Formula; Symmetry; System; Functional; Remark; Result
GeMn7N2; P4/mmm; (001) surface plane; RPBE; -; adsorption energy of H by RPBE -0.08 eV
Cu9Mg2Pr; P63/mmc; (10-10) surface plane; RPBE; -; adsorption energy of H by RPBE -0.401 eV
HfN2Sc; R-3m; (10-14) surface plane, slab: large; RPBE; -; adsorption energy of H by RPBE -0.028 eV
Cu6Si2Y; P4/mmm; (112) surface plane; RPBE; -; adsorption energy of H by RPBE -0.192 eV
Ni3IrSi4; P21/m; (012) surface; RPBE; -; adsorption energy of H by RPBE -0.58 eV
AlHf3N; Cmcm; (130) surface plane; RPBE; -; adsorption energy of H by RPBE -1.04 eV
GaHgLa; P63mc; (10-10) surface plane, slab: large; RPBE; -; adsorption energy of H by RPBE -0.289 eV
Ge2Ni3Pr; C2/m; (100) surface plane; RPBE; -; "adsorption energy of H by RPBE -0.59 eV; adsorption energy of S by RPBE -1.871 eV; adsorption energy of H less that of S by RPBE 1.28 eV"
Ga4NdNi; Cmcm; -; RPBE; −0.30 eV on another face; adsorption energy of H by RPBE -0.09 eV
TiCu3Zn; Cmcm; -; RPBE; relaxed again to a volume 8% larger than its try's; adsorption energy of H by RPBE -0.49 eV
Co2FeMn; P4/mmm; (111) surface plane, slab: large; RPBE; -; "adsorption energy of H by RPBE -0.57 eV; adsorption energy of N by RPBE -0.89 eV; adsorption energy of H less that of N by RPBE 0.32 eV"
skutterudite CoSb3; -; (100) surface plane; RPBE; -; "adsorption energy of H by RPBE -0.08 eV; adsorption energy of OH by RPBE 0.13 eV; adsorption energy of H less that of OH by RPBE -0.21 eV"
Ga5Rh; I4/mcm; (110) surface plane; RPBE; -; adsorption energy of H by RPBE 0.02 eV
B3MnV; Cmcm; (010) surface plane; RPBE; -; "adsorption energy of H by RPBE 0.02 eV; adsorption energy of OH by RPBE -0.14 eV; adsorption energy of H less that of OH by RPBE 0.15 eV"
B4Fe2Mn; Immm; (010) surface plane, slab: large; RPBE; -; adsorption energy of H by RPBE -0.75 eV
Zr6N5; C2/m; -; RPBE; -; adsorption energy of H by RPBE -0.476 eV